Calculated properties

subsurface interstitial N under the Si-terminated C49-TiSi2(021) surface, axes a < c < b, the most weakly bound atom of an adsorbed layer of 9.8 N atoms/nm² (8 per cell), with the others left on the surface, most stable site 2.37 to 4.73 Å deep by rev-vdW-DF2 (remark: the real surface would probably be partly covered by its own adatoms; the layer reconstructs the surface, and other reconstructions may be lower) => maximal host-lattice displacement u_max produced jointly by all N atoms in the cell 1.21 Å, energy needed to deform the host lattice to accommodate all N atoms in the cell 5.92 eV
surface-bound N atom on a slab of RhAl(110) with Al and Rh in the top layer, the most weakly bound atom of an adsorbed layer of 5.3 N atoms/nm² (4 per cell), with the others left on the surface, most stable site by rev-vdW-DF2 (remark: metastable, as a structure with two adatoms bonded lies lower) => maximal host-lattice displacement u_max produced jointly by all N atoms in the cell 0.58 Å, energy needed to deform the host lattice to accommodate all N atoms in the cell 1.44 eV
F adatom on the Si-terminated ZrSi2(021) surface, axes c < a < b, the most weakly bound atom of an adsorbed layer of 4.9 F atoms/nm² (3 per cell), with the others left on the surface, most stable site by rev-vdW-DF2 => maximal host-lattice displacement u_max produced jointly by all F atoms in the cell 0.31 Å, energy needed to deform the host lattice to accommodate all F atoms in the cell 0.45 eV
Si-terminated PtSi(011) with subsurface interstitial F, axes b < a < c, the most weakly bound atom of an adsorbed layer of 5.1 F atoms/nm² (4 per cell), with the others left on the surface, most stable site 2.37 to 4.73 Å deep by rev-vdW-DF2 => maximal host-lattice displacement u_max produced jointly by all F atoms in the cell 0.97 Å, energy needed to deform the host lattice to accommodate all F atoms in the cell 2.47 eV
interstitial H beneath the Al-terminated (110) surface of γ-TiAl, indices of the four-atom cell, the most weakly bound atom of an adsorbed layer of 10.2 H atoms/nm² (7 per cell), with the others left on the surface, most stable site up to 2.15 Å deep by rev-vdW-DF2 => maximal host-lattice displacement u_max produced jointly by all H atoms in the cell 0.08 Å, energy needed to deform the host lattice to accommodate all H atoms in the cell 0.12 eV
Ta(110) with S at the transition state for inward diffusion, 1.6 S atoms/nm², between its most stable site on the surface and that up to 2.15 Å deep by rev-vdW-DF2 (remark: the saddle leads to a state with a displaced host atom) => max. host atom displacement 1.43 Å, E_strain(host) 3.12 eV
Rh(100) with S at the transition state for inward diffusion, 1.7 S atoms/nm², between its most stable site on the surface and that 2.15 to 4.3 Å deep by rev-vdW-DF2 (remark: the saddle leads to a state with a displaced host atom) => max. host atom displacement 2.05 Å, E_strain(host) 3.46 eV
B at a subsurface interstitial site of Mo(111), 1.9 B atoms/nm², most stable site up to 2.15 Å deep by rev-vdW-DF2 (remark: a host atom moved far off its site) => max. host atom displacement 1.21 Å, E_strain(host) 2.15 eV
O at a subsurface interstitial site of Pd(111), the most weakly bound atom of an adsorbed layer of 5.0 O atoms/nm² (3 per cell), with the others left on the surface, most stable site 2.15 to 4.3 Å deep by rev-vdW-DF2 => maximal host-lattice displacement u_max produced jointly by all O atoms in the cell 0.54 Å, energy needed to deform the host lattice to accommodate all O atoms in the cell 1.37 eV
subsurface interstitial F under the Co/Si-terminated CoSi(100) surface, 1.3 F atoms/nm², most stable site 2.15 to 4.3 Å deep by rev-vdW-DF2 => max. host atom displacement 0.90 Å, E_strain(host) 2.24 eV
the transition state for diffusion of B into the Si/Ti-terminated TiSi(210) surface, axes b < c < a, 1.0 B atoms/nm², between its most stable site on the surface and that up to 2.15 Å deep by rev-vdW-DF2 (remark: the saddle leads to a state with a displaced host atom) => max. host atom displacement 0.62 Å, E_strain(host) 1.05 eV